Simulation summary

Within EV93, Zn₂Mg₃S₄Se (space group R3m, No. 160) is found to have a hole effective mass mh* harmonically averaged over directions of 0.756 m0.